Calculated properties

We ran PBEsol ΔSCF on r2SCAN+rVV10 geometries on a Se atom (bonded to 2 C) of gaseous diethylselenium (SeEt2) (isolated-molecule calculation) (remark: its lab check passed, but lacked some of these elements) and found that its ΔBE(Se 3d5/2) vs. gas-phase H₂Se (reference Se bonded to 2 H) is -1.62 eV. We ran r2SCAN on a Ga vacancy with added H near the interface of amorphous SiO2 on amorphous InGaZnO4 (model 2) (2.4 Å deep in a-InGaZnO₄, measured from interface 1) (remark: one site in one model; includes a wider rearrangement of the stack; binding against interstitial H probably comes from the glass's unlike sites, not an attraction; the defect moves or rebonds away from this site; not checked against measurements) and found that its binding energy of H relative to interstitial H at 5.0 Å into the amorphous InGaZnO₄, positive for bound, E_F at the a-InGaZnO₄ midgap is 0.71 eV. When the band of the bend of OH bonded to Si (mixed with the Si-O stretch of OH bonded to Si; one mode per cell) at the reacting site before the step O-H* + SiMe3(NMe2) → O-SiMe3* + HNMe2 on dehydrated amorphous SiO₂ with strained, exposed Si and a free OH density of 1.4 nm⁻² (computational cell 1.5 nm² in area) is calculated with rev-vdW-DF2 (remark: such values missed their lab check in r2SCAN+rVV10; one small patch, and a learned potential made the glass), the harmonic vibrational frequency is 835 cm⁻¹. We ran r2SCAN ΔSCF on r2SCAN+rVV10 geometries on a Cl atom (bonded to Ta) of intact adsorbed TaCl5 on bare RuAl(110) (coverage 1.00 per nm²) (remark: its lab check passed, but had no case like this; at best metastable, as a reacted form is lower; a charge-transfer final state, so the main line may lie higher) and found that its Cl 2p3/2 core-level binding energy relative to E_F (calibrated against one experimental peak) is 197.58 eV. When a Nᵢ center in Mo (No. 229) (1 bar N₂ atmosphere, in the absence of compound formation) is calculated with r2SCAN (remark: this method missed its lab check on heats of solution), the log₁₀ c_eq (dissolved N atoms per host atom, T = 100 °C) is -11.8, the log₁₀ c_eq (dissolved N atoms per host atom, T = 400 °C) is -8.3 and the log₁₀ c_eq (dissolved N atoms per host atom, T = 800 °C) is -6.6. When Mg interstitial at the c-type screw TD in GaN (No. 186) (Burgers vector b = [0001], ξ ∥ [0001], most stable core structure found, defect spacing of 10.4 Å along the dislocation line) is calculated with r2SCAN (remark: this method missed its lab check in Si; the core shifts or is rebuilt, so it depends on the defects' spacing), the segregation energy from the bulk (charge state +2) to the dislocation core (charge state 0), Fermi level at mid-gap, sign chosen so that positive means attraction is 2.53 eV and the binding energy to the dislocation in charge state +2 (positive = attractive) is 2.14 eV. When NiSi (No. 62) (MnP structure with b < a < c, under uniaxial tensile stress in the [010] direction) is calculated with PBEsol (remark: not checked against measurements; not well converged with the k-mesh, so an early peak may not be real), the engineering strain at the peak of the tensile stress–strain curve is 16.4 %. When a vacancy of As next to interstitial H in zinc-blende GaAs (F-43m) (charge -1, spin 1/2, about C1 symmetry, nucleus: Ga with 3 As at 2.48 to 2.50 Å and 1 H at 2.56 Å, with the most spin) is calculated with r2SCAN on HSE06 geometries (remark: this charge is never the stable one; the isotropic part lacks core polarization; in a test radical the isotropic part was over 25% off the all-electron value), the Fermi contact term for ⁶⁹Ga is 2162 MHz and the axial hyperfine coupling constant b of ⁶⁹Ga (with A∥ = a + 2b) is 70.1 MHz. We ran HSE06 + Boltzmann transport with a constant mean free path on Nb₄NiSi (No. 124) (r2SCAN lattice parameters and atomic positions) (remark: not checked against measurements) and found that its transverse ordinary magnetoresistance Δρ/ρ_0 (three-axis mean, B × mean free path = 100 T·nm) is 3.7 %, its transverse ordinary magnetoresistance Δρ/ρ_0 (three-axis mean, B × mean free path = 1000 T·nm) is 79 %, its relative resistivity change from orbital motion in a longitudinal magnetic field, averaged over three axes at Bℓ = 100 T nm is 1.5 % and its relative resistivity change from orbital motion in a longitudinal magnetic field, averaged over three axes at Bℓ = 1000 T nm is 19 %. When the substitution equilibrium [Ir(H₂O)₆]³⁺ + Cl⁻ ⇄ [IrCl(H₂O)₅]²⁺ + H₂O in aqueous medium is calculated with ωB97M-V/SMD//B3LYP-D4 with 12 explicit outer waters (remark: this method missed its lab check; the method's mean absolute error on like measurements is 1.8 log units), the log10 of the stability constant at 25 °C is 3.4 and the Δ_rG° at 25 °C is -19.2 kJ/mol. When an isolated Tc⁰–Pb⁰ atom pair (classical trajectories on the repulsive branch of the lowest potential curve found, Tc impinging on stationary Pb, laboratory impact energy) is calculated with scalar-relativistic r2SCAN (remark: not checked against measurements), the nuclear stopping power per unit atomic number density at 147 eV is 368 eV Å², the nuclear stopping power per unit atomic number density at 442 eV is 708 eV Å², the nuclear stopping power per unit atomic number density at 1473 eV is 1350 eV Å² and the nuclear stopping power per unit atomic number density at 4418 eV is 2270 eV Å². We ran r2SCAN+rVV10 on a regular Zn-O bond near the interface of amorphous Al2O3 on amorphous In3GaZn2O8 (0.6 Å into the amorphous In3GaZn2O8 from interface 2, total charge 0, reaction: Zn-O + H2 → Zn-H + H-O) (remark: one path at one site in one model; may include a change elsewhere in the stack; the reactants have a lower arrangement; not checked against measurements) and found that its initial-state energy relative to the isolated neutral site and gas-phase H₂ is 1.54 eV.